DFT results

AuB [P-3m1, #164]; DFT (r2SCAN); cell volume per atom: 13.0 Å3/atom
Sn2CGe [P63mc]; DFT-LDA; cell volume per atom: 20.8 Å3/atom
NbCuNi6 [Cmmm, #65], -3% (001) biaxial strain; hybrid DFT (HSE06); cell volume per atom: 11.1 Å3/atom
VNi2Zn [P4/mmm]; MACE-MPA-0 (machine-learned potential); cell volume per atom: 12.1 Å3/atom